DFT results

compound & space group & system & method & remark & result \\
\hline
monoclinic HfO$_{2}$ & P2$_{1}$/c & Ru$_{Hf}$ defect, net magnetization 3 μB (q = +1), 2 μB (q = 0) & HISS & - & mass-weighted displacement ΔQ between charge states +1 and 0 1.67 amu^½ Å; largest atomic displacement between the +1 and 0 charge states 0.14 angstrom \\
V_O defect in the interface region of a-HfO$_{2}$ on a-InGa$_{3}$Zn$_{2}$O$_{8}$ & - & interface 2, depth 2.0 Å into a-HfO$_{2}$, 3 hafnium neighbors & HSE06 & one site in one model & total spin magnetic moment (q = +1) 1 μB; closest Hf–Hf distance across the vacancy at charge +1 3.37 angstrom; Hirshfeld spin population of the most spin-polarized atom, Hf, charge state +1 0.36 μB \\
gas-phase dissociative electron attachment e⁻ + CF3OCF=CF2 → CF2CFO⁻ + CF3 & - & parent molecule: perfluoro(methyl vinyl ether) & B2GP-PLYP-D3(BJ)//ωB97X-D3(BJ) & not checked against measurements & thermochemical onset at 0 K 0.18 eV \\
gas-phase dissociative ionization e⁻ + Ge(iPr)Cl3 → GeCl3 + iPr⁺ + 2 e⁻ & - & - & PBE0-D3(BJ)//ωB97X-D3(BJ) & not checked against measurements & thermochemical onset at 0 K 10.38 eV \\
rutile-based superlattice of TiO$_{2}$ and ZrO$_{2}$ layered parallel to the (110) plane & - & 3/1 cation-plane stacking, zero stress, Pm symmetry, ideal rutile axes a ≤ b & PBEsol & not checked against measurements; the rutile cell can't hold a distortion that may lower it; functionals give different space groups; the cell is polar, so this may be a frozen ferroelectric's response; undoped rutile TiO2 comes out much too soft & ionic contribution to the polarization based on formal charges 8.3 μC/cm² \\
OH-terminated amorphous Al$_{2}$O$_{3}$ (7.2 OH nm⁻²) & - & surface O atom (bonded to Al, and to P of the adsorbate; level with the adsorbate-free surface's top heavy atom) beside reacted PCl3 (split into Cl2P (on O) and HCl (with H from the slab, with no bond to the surface)), at a coverage of 0.90/nm² & HSE06 ΔSCF on r2SCAN+rVV10 geometries & its lab check passed, but had no case like this; one small patch, and a learned potential made the glass; the surface is metastable, as it has a lower form; other products may be lower & O 1s core-level binding energy (CLBE, from the surface's pre-adsorption vacuum level, aligned to one measured peak) 536.96 eV; XPS chemical shift of O 1s from the substrate component 0.97 eV \\
gas-phase dissociative ionization e⁻ + CH2NMe2 → NMe2 + CH2⁺ + 2 e⁻ & - & parent molecule: dimethylaminomethyl radical & ωB97M-V//ωB97X-D3(BJ) & not checked against measurements & thermochemical onset at 0 K 14.41 eV \\
Si-Si bond cleavage in Si(OH)$_{3}$-SiH$_{3}$ (a cluster model of silicon) by F⁻ in aqueous solution & - & no further explicit waters, etchant at 1 mol/L, associative path & DLPNO-CCSD(T)/CBS//B3LYP-D4 plus ωB97M-V/SMD solvation & this method missed its lab check; the change with temperature is unreliable; with so few waters the separated reactants lie too high, so the etchant seems too reactive & log10 of the pseudo-first-order Eyring rate constant per bond in s⁻¹ at 80 °C and 1 mol/L etchant 9.6 \\
InGaZnO$_{4}$ in the amorphous phase & - & Ga atom (bonded to 4 O; 3.59 Å from the defect) at an O vacancy holding one H (charge +1; as H on metal; the missing O was bonded to 1 In and 3 Zn; nearest metals Zn at 1.9 Å, Zn at 2.0 Å, In at 2.0 Å, Zn at 2.8 Å and Zn at 3.3 Å) & r²SCAN & such values missed their lab check; a learned potential made the glass; includes a lasting rearrangement of the glass & ⁷¹Ga QCC (C_Q) 16.5 MHz; quadrupolar asymmetry 0.65 \\
SiClI adsorbate on (021)-oriented C49 TiSi$_{2}$ terminated by its Si plane (lattice constants a < c < b) & - & - & rev-vdW-DF2 & this method missed its lab check & E$_{form}$ using HCl, SiH$_{4}$, HI and H$_{2}$ gases as references -2.38 eV \\
reaction Ni(Me-amd)* + H* → Ni* + HMe-amd* on Si-terminated NiSi2(111) & - & HMe-amd: N,N'-dimethylacetamidine, Me-amd: N,N'-dimethylacetamidinate & rev-vdW-DF2 & - & length of the breaking Ni-N bond in the transition state 3.68 angstrom; transition-state N–H distance for the bond being formed 1.55 angstrom; absolute value of the transition-state imaginary frequency, frozen slab 637 cm⁻¹; q$_{ads}$(TS), net Bader charge -1.26 e; zero-point energy contribution to the forward activation barrier -0.09 eV \\
Si(100)-(2×1):F with one F per dimer atom & - & etch step F2(g) → F (on a further Si and a further Si) + F (on the site's neighbour Si), with the surface's Si-Si parted (the first reaction of F2 near the C-Si back bond of (*Si)2(*SiF)CF; C in place of the reacting Si atom), 1.18 nm² slab model & r2SCAN+rVV10 & not checked against measurements & initial-state adsorption energy E$_{ad}$ (negative for binding) -0.17 eV; ΔE (separated reactants → product) -6.15 eV \\
gaseous CoCp(C2H4) & - & name: (cyclopentadienyl)(ethylene)cobalt & ωB97M-V//ωB97X-D3(BJ) & - & Co 3d character of the orbital vacated on vertical ionization 96 %; √⟨r²⟩ of the orbital emptied upon vertical ionization 0.8 angstrom \\
amorphous SiO$_{2}$ surface with an OH density of 4.1 nm⁻² & - & reaction Ru(PhEt)(Et-chd) → Ru(PhEt)* + Et-chd (Ru(PhEt)(Et-chd) = (1-ethyl-1,4-cyclohexadiene)(ethylbenzene)ruthenium) at a full inhibitor layer of (dimethylamino)trimethylsilane (bound by SiMe3(NMe2) + H* → SiC3H9* + C2H7N; 2.8 per nm²), less one molecule per cell,, slab cell with a surface area of 1.45 nm² & r2SCAN+rVV10 & not checked against measurements; from a constrained structure, not a true saddle; one patch of a glass that a learned potential made; the constraint may raise the top; the slab has a lower form; the top is only rough & transition-state energy referenced to the reactants at infinite separation 2.46 eV; surface reaction barrier starting from the adsorbed state 3.32 eV; ΔE$_{TS}$, inhibited minus uninhibited surface, each at its best site 2.16 eV \\
bare Ru(0001) & - & O atom (in C6H5CoO; bonded to C, and to Ru of the surface) of reacted CoCp(CO)2 (split into C6H5CoO (on Ru) and CO (on Ru)), coverage 0.99 per nm² & PBEsol ΔSCF on r2SCAN+rVV10 geometries & not checked against measurements; other products may be lower & core-level O 1s binding-energy shift (relative to O bonded to C in gaseous CoCp(CO)2, after adding the adsorbate-free surface's work function) -2.89 eV \\
amorphous ZrO2 & - & reaction Zr-O + H2O → Zr-OH + H-O of one molecule with one Zr-O bond, at one 1.96 Å bond picked for a low product, with the attacked Zr bonded to 6 O, and the leaving O to 2 Zr at an angle of 146° to the bond & PBE0-D3(BJ) on r2SCAN+rVV10 geometries & a learned potential made the glass; the attacked bond doesn't fully break & theoretical E$_{LUMO}$ − E$_{HOMO}$ at Γ for the TS cell 6.04 eV; theoretical cell bandgap at the Γ point after the reaction 5.92 eV \\